DFT results

formula & system & functional & result \\
\hline
corrosive sublimate & 2D sheet, on the lattice of CdCl2 & PBE0@PBE & computed lowest direct bandgap 4.676 eV \\
molybdenum(IV) selenide & 2D sheet, -0.5% uniaxial strain along a shortest lattice vector & GFN1-xTB (tight binding) & strain energy 0.188 meV per atom; 2D uniaxial stress σ (positive in tension) -0.376 N/m \\